Computed values

## monoclinic Nb4WRh (P2/m)
r2SCAN meta-GGA results
mean Bader atomic volume of niobium: 15.4 Å^3
mean Bader atomic volume of tungsten: 19.6 Å^3
mean Bader atomic volume of rhodium: 19.8 Å^3

## triclinic ordered GeSe0.875S0.125 (P-1)
r2SCAN with spin–orbit coupling results
valence-band spin splitting: 0.00 meV
linear spin-splitting coefficient for holes: 0.00 eV Å
conduction-band spin splitting: 0.00 meV
conduction band spin splitting parameter α_c: 0.00 eV Å

## orthorhombic Tb3Au3Ga8 (Immm)
r2SCAN meta-GGA results
mean Bader atomic volume of terbium: 17.6 Å^3
mean Bader atomic volume of gold: 22.2 Å^3
mean Bader atomic volume of gallium: 17.8 Å^3

## orthorhombic Sc6Ni2Pt (Immm)
r2SCAN meta-GGA results
free-carrier plasma energy without interband screening: 1.70 eV
smallest principal Drude plasma energy ħω_p: 1.49 eV
first (lowest) plasmon energy: 12.42 eV
LSPR quality factor −ε′/ε″ (λ = 633 nm): 0.12
solar absorptance α_s (opaque): 44 %
visible light transmission (VLT) through a 10 nm film: 26 %